Co3Fe5Pt2 (#123) by hybrid DFT (HSE06) -> electronic density of states near the Fermi level (within about 0.2 eV) 0.258 states/eV per atom, spin polarisation in the vicinity of the Fermi level -25.44 %, maximum local spin moment 3.453 Bohr magnetons
Pt3AuZn2 (P4/mmm), (110) surface, 6.0 Å film by hybrid DFT (HSE06) (remark: doubtful: it includes the strain energy of another functional's geometry) -> surface energy 1.6 J/m^2
AuCNi3 (#166) by DFT (r2SCAN) -> calculated energy band gap 0.0 eV
GeSeTe (P21/m), sheet, 1 layer by optPBE-vdW -> valence band maximum below the vacuum level 4.7 eV
Ag4AlGa (P321) by hybrid DFT (HSE06) -> calculated energy band gap 0.0 eV
Ge2Si3 (Imma), neutral Si interstitial, 50-atom cell, Ge-rich by r2SCAN-L (remark: doubtful: it includes the strain energy of another functional's geometry) -> formation enthalpy 4.5 eV
Cr4AuGaC2 (P-6m2), neutral C vacancy, 32-atom cell by hybrid DFT (HSE06) -> electronic density of states near the Fermi level (within about 0.4 eV) 0.453 states/eV per atom
AlBCu2Se4 (#82), germanium on the boron site, site fraction 1/4 by DFT (r2SCAN) -> lattice parameter along the a axis 5.476 angstrom, length of lattice vector c 10.68 angstrom, avg. dopant–NN distance (4 neighbors) 2.503 angstrom, volumetric strain based on volume per atom 4.160 %
CuPt4 (#87), (100) face, 9.1 Å thick film by MS-B86bl (remark: doubtful: it includes the strain energy of another functional's geometry) -> surface energy 2.4 J/m^2
N5Nb2Ta2 (#8) by DFT (PBEsol) -> electronic density of states near the Fermi level (within about 0.4 eV) 0.214 states/eV per atom, alloy formation enthalpy from the I4/m parent compounds Ta4N5 and Nb4N5 -9.087 meV per atom
Ag6Au2Mn (#12), (001) face, 18.1 Å thick film by DFT (PBEsol) -> spin polarisation in the vicinity of the Fermi level -24.97 %, maximum local spin moment 4.106 Bohr magnetons
Cd4HgSeTe4 (#8), gallium on the cadmium site (site 4 of 4), site fraction 1/12 by DFT (LDA) (remark: doubtful: it includes the strain energy of another functional's geometry) -> substitution energy 0.7 eV